First-principles data

| formula | space group | functional | V/N [Å^3/atom] |
|---|---|---|---|
| α-manganese orthogermanate | - | r2SCAN | 12.1 |
| Nd2Co2Ga | Immm | r2SCAN | 20.3 |
| triclinic SnSr16Ge7O32 | No. 1 | r²SCANh | 15.0 |
| cubic Mn2Ge3O8 | No. 212 | r²SCAN+U | 11.3 |
| cubic Rh3Ge7 | No. 229 | r2SCAN | 16.4 |
| Ag8Ga7MoO16 | R-3m | HSE06 | 12.3 |
| cubic BiSr3Br3 | No. 221 | r²SCAN+rVV10 | 38.0 |
| tetragonal GaTa3 | No. 86 | r2SCAN | 17.4 |